DFT results

formula  case  theory  remark  result
bare cobalt(0001)  reaction CoCp2 → Co(C5H5)* + C5H5* (CoCp2 = bis(cyclopentadienyl)cobalt) at a full inhibitor layer of acetic acid (bound by AcOH → C2H3O2* + ½ H2; 6.8 per nm²), less one molecule per cell,, 1.47 nm² of surface per supercell  optB88-vdW//r²SCAN+rVV10  not checked against measurements; a structure isn't fully relaxed; from a constrained structure, not a true saddle; the inhibitors move aside, over an unknown barrier  transition-state energy referenced to the reactants at infinite separation 3.39 eV; ETS(inhibited) − ETS(uninhibited), each at its best site 4.22 eV
bare TiN(100) surface  reaction [C6H13S]* + Mo(CO)6 → [C6H13S]Mo(CO)5* + CO at a full inhibitor layer of hexanethiol (bound by HexSH → C6H13S* + ½ H2; 5.6 per nm²), 1.78 nm² supercell, gas pressure 10 Pa  transition-state theory on r²SCAN+rVV10  not checked against measurements; from a constrained structure, not a true saddle; its electronic state is in doubt; with estimated vibrations  kB T² d ln k/dT for the reaction from the adsorbed state at 250 °C 5.80 eV; log10 of the frequency factor for reaction of the adsorbed molecule in s⁻¹ at 250 °C 10.6; base-10 logarithm of the unimolecular rate constant from the adsorbed state in s⁻¹ at 250 °C -45.2
OH-terminated monoclinic HfO2(-111) (2.3 terminal and 2.3 bridging OH nm⁻²)  tetrakis(dimethylamido)hafnium adsorbed on a full inhibitor layer of (dimethylamino)trimethylsilane (bound by SiMe3(NMe2) + H* → SiC3H9* + C2H7N; 3.1 per nm²), 1.31 nm² supercell, gas pressure 10 Pa  transition-state theory on optB88-vdW//r²SCAN+rVV10  not checked against measurements; with estimated vibrations  log10 θeq of the intact molecule at 250 °C, neglecting reactions -7.4
bare ruthenium(10-10)  reaction Ru(EtCp)2 → C14H17Ru* + H* (by C-H scission; Ru(EtCp)2 = bis(ethylcyclopentadienyl)ruthenium) at a full inhibitor layer of aniline (bound by aniline → C6H6N* + ½ H2; 3.3 per nm²), less one molecule per cell,, 0.92 nm² supercell, gas pressure 10 Pa  transition-state theory on r²SCAN+rVV10  not checked against measurements; crowded by its periodic images; r2SCAN+rVV10's magnetism here may be an artefact; with estimated vibrations  kB T² d ln k/dT for the reaction from the adsorbed state at 250 °C 0.10 eV; log10 of the frequency factor for reaction of the adsorbed molecule in s⁻¹ at 250 °C 13.6; base-10 logarithm of the unimolecular rate constant from the adsorbed state in s⁻¹ at 250 °C 12.6
bare NiAl(110) surface  reaction [C4H9S]* + MoO2Cl2 → Cl* + [C4H9S]MoO2Cl at a full inhibitor layer of butanethiol (bound by BuSH → C4H9S* + ½ H2; 6.5 per nm²), less one molecule per cell,, 0.92 nm² of surface per supercell  optB88-vdW//r²SCAN+rVV10  not checked against measurements; from a constrained structure, not a true saddle; the products lie above the transition state; the reference layer relaxed to a lower form; the top may be a constrained point on the way into the layer  transition-state energy referenced to the reactants at infinite separation -0.90 eV
amorphous Si3N4 with 4.3 NH2 and 4.3 NH per nm²  reaction [C4H10O3Si]H* + MoCl5 → [C4H10O3Si]MoCl4* + HCl at a full inhibitor layer of butyltrihydroxysilane (bound by Si(nBu)(OH)3 + NH2* → SiC4H11O3* + NH3; 3.4 per nm²), 1.16 nm² cell, gas at 10 Pa  transition-state theory on HSE06-D3(BJ)//r²SCAN+rVV10  not checked against measurements; from a constrained structure, not a true saddle; its edge-sharing tetrahedra may be unusually reactive; its electronic state is in doubt; one patch of a glass that a learned potential made; the slab has a lower form; with estimated vibrations  log10 of the net rate per site in s⁻¹ at 250 °C, for this reaction in the absence of competing ones -5.6; log10 of the net rate per site in s⁻¹ at 400 °C, for this reaction in the absence of competing ones -4.8; log10 of the net rate per site in s⁻¹ at 550 °C, for this reaction in the absence of competing ones -4.3
bare Mo(110)  reaction C12H28NSi* → CH2* + C11H26NSi* at a full inhibitor layer of (dimethylamino)dimethyl(octyl)silane (bound by SiMe2(nOct)(NMe2) → SiC12H28N* + ½ H2; 2.6 per nm²), 1.54 nm² cell  transition-state theory on rev-vdW-DF2//r²SCAN+rVV10  r2SCAN+rVV10 missed its lab check on layers' densities and losses; an unconfirmed saddle; the products may lie far above their lowest places; with estimated vibrations  decadic logarithm of the reverse reaction rate constant, k in s⁻¹, at 250 °C 7.7
bare copper(111)  reaction [C4H9S]* + TiBr4 → Br* + [C4H9S]TiBr3 at a full inhibitor layer of butanethiol (bound by BuSH → C4H9S* + ½ H2; 6.1 per nm²), 1.48 nm² supercell, gas pressure 10 Pa  transition-state theory on rev-vdW-DF2//r²SCAN+rVV10  not checked against measurements; an inhibitor lifts off the surface, over an unknown barrier; from a constrained structure, not a true saddle; includes a rearrangement of the surface; the final products' energy is unknown; the top may be a constrained point on the way into the layer; with estimated vibrations  log10 of the net rate per site in s⁻¹ at 250 °C, for this reaction in the absence of competing ones -28.2; log10 of the net rate per site in s⁻¹ at 400 °C, for this reaction in the absence of competing ones -22.0; log10 of the net rate per site in s⁻¹ at 550 °C, for this reaction in the absence of competing ones -18.0
amorphous SiO2 with 4.1 OH/nm²  tricarbonyl(trimethylenemethane)ruthenium adsorbed on a full inhibitor layer of octylphosphonic acid (bound by OctPO3H2 + OH* → PC8H18O3* + H2O; 4.1 per nm²), 1.45 nm² of surface per supercell  transition-state theory on rev-vdW-DF2//r²SCAN+rVV10  not checked against measurements; one patch of a glass that a learned potential made; the slab has a lower form; with estimated vibrations  log10 k_des (k_des in s⁻¹) for desorption of the intact molecule at 150 °C 12.9
H-covered Si0.5Ge0.5(100)-(2×1) in which both atoms of every dimer carry one H each  reaction Si-H* + MoF6 → Si-F* + MoHF5, 1.22 nm² of surface per supercell  rev-vdW-DF2//r²SCAN+rVV10  r2SCAN+rVV10 missed its lab check on barriers; an electron probably moves on adsorption; one random arrangement of the alloy; the path was followed in a higher electronic state  activation barrier relative to the adsorbed state 0.91 eV
amorphous Al2O3 with 7.2 OH per nm²  reaction Mo(CO)6 → Mo(CO)5* + CO at a full inhibitor layer of trimethoxy(phenyl)silane (bound by SiPh(OMe)3 + H* → SiC8H11O2* + CH4O; 1.8 per nm²), 1.11 nm² cell, gas at 10 Pa  transition-state theory on HSE06-D3(BJ)//r²SCAN+rVV10  not checked against measurements; one patch of a glass that a learned potential made; the slab has a lower form; with estimated vibrations  log10 of the net rate per site in s⁻¹ at 150 °C, for this reaction in the absence of competing ones -16.5; log10 of the net rate per site in s⁻¹ at 250 °C, for this reaction in the absence of competing ones -13.3; log10 of the net rate per site in s⁻¹ at 350 °C, for this reaction in the absence of competing ones -11.1
bare W(110)  reaction Hf(NMe2)4 → C8H23HfN4* + H* (by C-H scission; Hf(NMe2)4 = tetrakis(dimethylamido)hafnium) at a full inhibitor layer of pinacolborane (bound by HBpin → BC6H12O2* + ½ H2; 2.7 per nm²), less one molecule per cell,, 1.48 nm² cell, gas at 10 Pa  transition-state theory on r²SCAN+rVV10  not checked against measurements; with estimated vibrations  kB T² d ln k/dT for the reaction from the adsorbed state at 250 °C 0.44 eV; log10 of the frequency factor for reaction of the adsorbed molecule in s⁻¹ at 250 °C 8.5; base-10 logarithm of the unimolecular rate constant from the adsorbed state in s⁻¹ at 250 °C 4.3; log10 of the reactive uptake coefficient at 250 °C -4.6
hydroxylated rutile SnO2 (110) slab with 4.7 terminal OH/nm² and 4.7 bridging OH/nm²  reaction O-H* + MoO2Cl2 → O-MoO2Cl* + HCl at a full inhibitor layer of (dimethylamino)trimethylsilane (bound by SiMe3(NMe2) + H* → SiC3H9* + C2H7N; 2.3 per nm²), 1.29 nm² of surface per supercell  rev-vdW-DF2//r²SCAN+rVV10  not checked against measurements; from a constrained structure, not a true saddle; sensitive to the slab's thickness; the products lie above the transition state  transition-state energy referenced to the reactants at infinite separation 0.66 eV; ETS(inhibited) − ETS(uninhibited), each at its best site 0.63 eV
OH-terminated a-MoO3 (4.1 OH/nm²) as a model for molybdenum native oxide  reaction [C2H5O]* + Ru(tmm)(CO)3 → [C2H5O]Ru(tmm)(CO)2* + CO (Ru(tmm)(CO)3 = tricarbonyl(trimethylenemethane)ruthenium) at a full inhibitor layer of ethanol (bound by EtOH + OH* → C2H5O* + H2O; 3.4 per nm²), 1.46 nm² supercell, gas pressure 10 Pa  transition-state theory on rev-vdW-DF2//r²SCAN+rVV10  not checked against measurements; a higher saddle may lie on the way; a structure isn't fully relaxed; no saddle was found; one patch of a glass that a learned potential made; the products lie above the transition state; with estimated vibrations  log10 of the net rate per site in s⁻¹ at 150 °C, for this reaction in the absence of competing ones -14.3; log10 of the net rate per site in s⁻¹ at 250 °C, for this reaction in the absence of competing ones -11.3; log10 of the net rate per site in s⁻¹ at 350 °C, for this reaction in the absence of competing ones -9.2
bare platinum(111)  reaction Hf(OiPr)4 → Hf(OiPr)3* + OiPr* (Hf(OiPr)4 = tetraisopropoxohafnium), 1.67 nm² of surface per supercell  r²SCAN+rVV10  not checked against measurements; its electronic state is in doubt  energy of the adsorbed products relative to the separated reactants -2.25 eV
hydroxylated m-ZrO2(-111) with 4.5 × 10¹⁴ bridging OH/cm²  tetrakis(dimethylamido)zirconium adsorbed on a full inhibitor layer of aniline (bound by aniline + OH* → C6H6N* + H2O; 2.3 per nm²), less one molecule per cell,, 1.33 nm² of surface per supercell  ωB97M-V//r²SCAN+rVV10  not checked against measurements  energy change on adsorption of the intact molecule (negative if bound) -2.46 eV